First-principles data

[revPBE] CdZnSeS [I212121] (remark: doubtful: it includes the strain energy of another functional's geometry): excess enthalpy over a mechanical mixture of P-4m2 CdZnS2 and P-4m2 CdZnSe2 = 4.463 meV per atom